{"compound": "Cr2O8SbV", "space_group": "Imm2, orthorhombic", "method": "DFT-PBE", "net magnetic moment [μB per atom]": 0.0}